C4H10N2S4 in P21/c, sheared by +1.5% between the [010] and [001] axes
functional: DFT (LDA)
conduction-band effective mass: 1.30 mₑ

PoSe2 in C2/m
functional: mTASK
conduction-band effective mass: 0.18 mₑ

HSbSe2 in C2/m
functional: r2SCAN+D3(BJ)
conduction-band effective mass: 0.35 mₑ

Si3GeC2 in Cmc21, [100] axis strained uniaxially by +1%
functional: DFT (LDA)
conduction-band effective mass: 0.31 mₑ